DFT results

Crystal; Symmetry; Case; Method; Remark; Result; measured
C₉H₇N₅; #2; at 4.5 GPa; r2SCAN+D3(BJ); doubtful; hole effective mass (harmonic mean over directions) 2.675 m_e; -
PbNi₂Cl₆; #162; -; r2SCAN; -; "hole effective mass (harmonic mean over directions) 0.862 m_e; largest local magnetic moment (spin contribution) 1.583 μ_B"; -
GeSi13; Cm; +1.6% uniaxial strain along [010]; r2SCAN; -; "hole effective mass (harmonic mean over directions) 0.226 m_e; strain-induced change in total energy 2.722 meV atom⁻¹; uniaxial stress (tension positive) 2.677 GPa"; -
RbVCl₆; #12; -; BLYP+U; doubtful; hole effective mass (harmonic mean over directions) 3.406 m_e; -
Na₂LiSbSe₄; #82; -; WC; doubtful: it relaxed to a cell whose proportions differ from the given one's by over 8%; hole effective mass (harmonic mean over directions) 0.928 m_e; -
RbLaSe₂; #166; on the lattice of RbLaS2; PBEsol+D3; -; "hole effective mass (harmonic mean over directions) 0.537 m_e; modulus of rigidity (Hill average) 24.58 GPa; VRH Young's modulus 63.87 GPa; elastic constant C11 88.33 GPa; elastic constant C12 31.77 GPa"; -
C18H16N2O4; P-1; -3% biaxial strain in the (100) plane, other dimensions held; r2SCAN+D3(BJ); doubtful; hole effective mass (harmonic mean over directions) 4.848 m_e; -
In₃GaTeSe₂S; #8; Cm order with 50% unlike pairs; r2SCAN+D3(BJ); -; "hole effective mass (harmonic mean over directions) 0.268 m_e; energy relative to the Pm ordering 6.056 meV atom⁻¹"; -
PbH3Br; Cmc21; -; PBEsol+D3(BJ); -; hole effective mass (harmonic mean over directions) 0.764 m_e; -
InGa3S4; R3m; -; MS0; -; hole effective mass (harmonic mean over directions) 0.463 m_e; -
GeCl2F3I; Cmce; at 0.5 GPa; rVV10; -; hole effective mass (harmonic mean over directions) 1.240 m_e; -
SrCa3Po4; Pm-3m; -; vdW-DF-C09; -; "hole effective mass (harmonic mean over directions) 0.224 m_e; modulus of rigidity (Hill average) 22.78 GPa; VRH Young's modulus 56.74 GPa; elastic constant C11 90.38 GPa; elastic constant C12 10.47 GPa"; -
Be2Zn2TeS3; Cm; -; HSE06; doubtful; hole effective mass (harmonic mean over directions) 0.362 m_e; -
Si₃Ge₄; #12; at 4 GPa; GFN1-xTB (tight binding); doubtful: the gap is so narrow that the bands may be inverted; hole effective mass (harmonic mean over directions) 0.177 m_e; -
tetragonal SrSnO3; I4/mcm; +1.5% biaxial strain in the (001) plane; PBEsol; doubtful; hole effective mass (harmonic mean over directions) 1.819 m_e; -
CsYHgSe₃; #63; +1.5% uniaxial strain along [010], other dimensions held; PBEsol; -; "hole effective mass (harmonic mean over directions) 0.395 m_e; strain-induced change in total energy 0.610 meV atom⁻¹; uniaxial stress (tension positive) 0.470 GPa"; -
MgV₂O₅; #63; -; PBEsol; doubtful; hole effective mass (harmonic mean over directions) 4.789 m_e; -
skippenite (Bi2Se2Te); R-3m; +3.6% uniaxial strain along [0001], other dimensions held; rVV10; -; "hole effective mass (harmonic mean over directions) 0.278 m_e; strain-induced change in total energy 5.027 meV atom⁻¹; uniaxial stress (tension positive) 1.277 GPa"; -
Ca₄TiN₄; #2; -3% uniaxial strain along [001], other dimensions held; r2SCAN; -; "hole effective mass (harmonic mean over directions) 1.484 m_e; strain-induced change in total energy 6.569 meV atom⁻¹; uniaxial stress (tension positive) -4.171 GPa"; -
CaTiN2O8; P-3; -; mBJ; -; hole effective mass (harmonic mean over directions) 1.941 m_e; -
chalcopyrite CuGaS₂; -; +0.75% uniaxial strain along [100]; r2SCAN; -; "hole effective mass (harmonic mean over directions) 0.464 m_e; strain-induced change in total energy 0.189 meV atom⁻¹; uniaxial stress (tension positive) 0.509 GPa"; unstrained CuGaS2 (chalcopyrite, I-42d): hole mass 0.69 m_e
C₆N₆O₃; #4; at 2 GPa; HSE06+D3; doubtful; hole effective mass (harmonic mean over directions) 3.629 m_e; -
Nb₂MoO₈; #35; +3% biaxial strain in the (001) plane, other dimensions held; SCAN; -; hole effective mass (harmonic mean over directions) 2.387 m_e; -
SiGeS₄; #82; -; PBEsol; doubtful; hole effective mass (harmonic mean over directions) 1.093 m_e; -
In₄GaP₅; #82; -; PBEsol; -; hole effective mass (harmonic mean over directions) 0.137 m_e; -
ScWN₃; #12; -; r2SCAN; -; hole effective mass (harmonic mean over directions) 1.720 m_e; -
InGa4Al2Sb7; R3m; -; r2SCAN; doubtful: the gap is so narrow that the bands may be inverted; hole effective mass (harmonic mean over directions) 0.082 m_e; -
LaInSeTe; R3m; -; TPSS; -; hole effective mass (harmonic mean over directions) 0.259 m_e; -
FeAsO₄; #5; on the lattice of FePO4; PBEsol; doubtful; hole effective mass (harmonic mean over directions) 4.514 m_e; -
Pd₂GeO₆; #12; -; rev-vdW-DF2; -; hole effective mass (harmonic mean over directions) 2.376 m_e; -
Rb₃NbSeTe₃; #160; -; rSCAN; -; hole effective mass (harmonic mean over directions) 0.880 m_e; -
Ac2Y4O8IBr; I4/mmm; on the lattice of Ac2La4O8IBr; r2SCAN; -; hole effective mass (harmonic mean over directions) 1.487 m_e; -